We ran DFT-PBE on the (11-20) surface of LuAuGe (space group P63mc) (6.7 Å film) and found that its E_vac − E_F is 4.32 eV.
We ran optB86b-vdW on the (100) surface of Nb2CN (space group Imm2) (9.0 Å film) and found that its E_vac − E_F is 4.19 eV.
When the (11-20) facet of AgAu (space group No. 187) (10.1-Å-thick slab) is calculated with DFT-PBEsol, the E_vac − E_F is 4.75 eV.
We ran MS2 on the (001) facet of Si4TiV (space group No. 13) (5.8-Å-thick slab) and found that its E_vac − E_F is 4.71 eV.
We ran rev-vdW-DF2 on an atomically thin sheet of Ge2S3Sb4Te5 (space group No. 6) (number of layers: 2) (remark: doubtful) and found that its E_vac − E_F is 5.50 eV.
When the (010) facet of Mo3Ta2W (space group No. 38) (6.9-Å-thick slab) is calculated with DFT-r2SCAN, the E_vac − E_F is 4.82 eV.
When the (100) facet of C2GeSi3 (space group No. 119) (4.9-Å-thick slab) is calculated with DFT-PBEsol, the E_vac − E_F is 4.98 eV.
We ran DFT-PBE on the (100) facet of Fe2InSb (space group No. 4) (5.0-Å-thick slab) and found that its E_vac − E_F is 4.23 eV.
When O2Ru (P42/mnm) is measured, the work function is 4.95 eV (uniformly oxidised above 600 C). When the (100) facet of rutile O2Ru (4.5-Å-thick slab) is calculated with DFT-PBE, the E_vac − E_F is 5.39 eV.
When a film with its surfaces parallel to the (110) planes of Rh (ca. 8 Å thick, outermost rhodium exchanged for copper) is calculated with DFT-PBEsol, the E_vac − E_F is 4.86 eV.
We ran DFT-r2SCAN on the (100) facet of MoTa (space group No. 65) (11.2-Å-thick slab) and found that its E_vac − E_F is 3.87 eV.
When an atomically thin sheet of S2Ti is calculated with DFT-PBEsol, the E_vac − E_F is 5.76 eV.
When the (0001) facet of LiMg2 (space group No. 194) (22.7-Å-thick slab) is calculated with DFT-PBE, the E_vac − E_F is 3.84 eV.
When the (100) facet of Z-phase CrNNb (4.5-Å-thick slab) is calculated with DFT-PBE (remark: doubtful), the E_vac − E_F is 4.09 eV.
When TiSi2 (Fddd) is measured, the work function is 3.95 eV. We ran DFT-PBEsol on the (001) surface of C49 TiSi2 (space group Cmcm) (7.2 Å film) and found that its E_vac − E_F is 4.33 eV.
When the (110) facet of zinc-blende FeN (22.1-Å-thick slab) is calculated with DFT-r2SCAN (remark: doubtful), the E_vac − E_F is 4.94 eV.